DFT results

Task: estimate the LAK on r2SCAN geometries result for a Zn atom (bonded to 5 O; 3.61 Å from the defect) at interstitial H (charge -1; as H on metal; nearest metals In at 1.8 Å, In at 2.9 Å, Zn at 3.3 Å, In at 3.4 Å and Zn at 3.5 Å) in low-density a-InGaZnO4 model with ρ = 5.24 g·cm⁻³ (remark: such values missed their lab check; a learned potential made the glass; usually not the lowest form at this charge).
Answer: ⁶⁷Zn quadrupolar coupling constant C_Q 24.7 MHz